First-principles data

At the r2SCAN+rVV10 level, La6SbSe5 in C2/m shows a per-atom electron population of the occupied La(5d) states of 2.1, a per-atom electron population of the occupied La(4f) states of 0.2, a barycentre of the filled part of the La 4f band referenced to the Fermi energy of -2.21 eV, a per-atom electron population of the occupied Sb(5s) states of 1.4, a barycentre of the filled part of the Sb 5s band referenced to the Fermi energy of -9.44 eV and a per-atom electron population of the occupied Sb(5p) states of 3.7.

At the r2SCAN meta-GGA level, PtPd2Sc4 in R-3m, #166 shows a per-atom electron population of the occupied Sc(3d) states of 1.8, a barycentre of the filled part of the Sc 3d band referenced to the Fermi energy of -2.29 eV, a per-atom electron population of the occupied Pd(4d) states of 9.3, a barycentre of the filled part of the Pd 4d band referenced to the Fermi energy of -3.94 eV, a per-atom electron population of the occupied Pt(5d) states of 9.0 and a barycentre of the filled part of the Pt 5d band referenced to the Fermi energy of -4.05 eV.

According to r2SCAN meta-GGA, CuPt2Y in P4/mmm, #123 has a per-atom electron population of the occupied Y(4d) states of 2.2, a barycentre of the filled part of the Y 4d band referenced to the Fermi energy of -3.93 eV, a per-atom electron population of the occupied Pt(5d) states of 9.0, a barycentre of the filled part of the Pt 5d band referenced to the Fermi energy of -3.70 eV, a per-atom electron population of the occupied Cu(3d) states of 9.7 and a barycentre of the filled part of the Cu 3d band referenced to the Fermi energy of -3.16 eV.

According to r2SCAN+U+rVV10, SnTiInCl6 in C2, #5 has a per-atom electron population of the occupied In(5s) states of 1.9, an occupied In 5s band center relative to the valence band maximum of -2.50 eV, a per-atom electron population of the occupied In(5p) states of 0.7, a per-atom electron population of the occupied Ti(3d) states of 2.4, an occupied Ti 3d band center relative to the valence band maximum of -2.63 eV and a per-atom electron population of the occupied Sn(5s) states of 1.9.

According to r2SCAN meta-GGA, Pd3Zn4 in R-3m has a per-atom electron population of the occupied Pd(4d) states of 9.6, a barycentre of the filled part of the Pd 4d band referenced to the Fermi energy of -3.27 eV, a per-atom electron population of the occupied Zn(3d) states of 10 and a barycentre of the filled part of the Zn 3d band referenced to the Fermi energy of -7.31 eV.

At the r2SCAN meta-GGA level, Fe2PdSe4 in C2/m shows a per-atom electron population of the occupied Fe(3d) states of 6.4, a barycentre of the filled part of the Fe 3d band referenced to the Fermi energy of -3.72 eV, a per-atom electron population of the occupied Pd(4d) states of 9.0, a barycentre of the filled part of the Pd 4d band referenced to the Fermi energy of -3.28 eV, a per-atom electron population of the occupied Se(4p) states of 4.6 and a barycentre of the filled part of the Se 4p band referenced to the Fermi energy of -3.65 eV.

At the r2SCAN+rVV10 level, CsCl-type ThSb shows a per-atom electron population of the occupied Th(6d) states of 2.8, a per-atom electron population of the occupied Th(5f) states of 0.5, a barycentre of the filled part of the Th 5f band referenced to the Fermi energy of -1.55 eV, a per-atom electron population of the occupied Sb(5s) states of 1.5, a barycentre of the filled part of the Sb 5s band referenced to the Fermi energy of -9.27 eV and a per-atom electron population of the occupied Sb(5p) states of 3.5.

According to r2SCAN+rVV10, PtLaSb in P6_3mc, #186 has a per-atom electron population of the occupied Sb(5s) states of 1.5, a barycentre of the filled part of the Sb 5s band referenced to the Fermi energy of -10.23 eV, a per-atom electron population of the occupied Sb(5p) states of 3.6 and a barycentre of the filled part of the Sb 5p band referenced to the Fermi energy of -3.40 eV.